Computed values

Within DFT (r2SCAN), CsNa3BaO3 in Imm2 is found to have a heat of formation of -1.49 eV/atom.
Within r²SCAN+rVV10, KHgSbS3 in P2_1/c is found to have a heat of formation of -0.62 eV/atom.
Within DFT (r2SCAN), ordered LiBa0.5Ca0.5H3 in R3 is found to have a heat of formation of -0.57 eV/atom.
Within r²SCAN+D4, Mo3S6I2 in P-62m is found to have a heat of formation of -0.77 eV/atom.
LiBaSrPt in F-43m was studied in DFT (r2SCAN), where its heat of formation equals -0.36 eV/atom.
Cs2Cd3Te4 in Ibam was studied in DFT (r2SCAN), where its heat of formation equals -0.89 eV/atom.
CeCoSi in P4/nmm was studied in DFT-PBE, where its heat of formation equals -0.66 eV/atom.
Within DFT (r2SCAN), LaCuSb2 in P4/nmm is found to have a heat of formation of -0.83 eV/atom.